First-principles data

formula & symmetry & system & method & electron affinity [eV] \\
\hline
Ag2BeSnS4 & I-42m & (103) surface, ending in S over Sn, from the bulk band edges & DFT-HSE06 & 4.69 \\